DFT results

1. 4H-SiC (P63mc), Cl on C's site, 4H polytype, hexagonal (h) C site, neutral, 1 unpaired electron: DFT-PBEsol (remark: from a small supercell, whose images affect the defect strongly) Cl–Si interatomic distance (2 closest Si neighbours) 2.22 angstrom, spring constant along the Cl–Si axis for each of the 2 nearest Si atoms 3.9 eV/Å², d(Cl–Si) for the 3rd nearest Si atom 2.47 angstrom, Cl–Si bond-stretching force constant k (3rd closest Si atom) 1.1 eV/Å², 4th shortest Cl–Si interatomic distance 2.54 angstrom, bond-stretching force constant k between Cl and its 4th closest Si atom 1.0 eV/Å²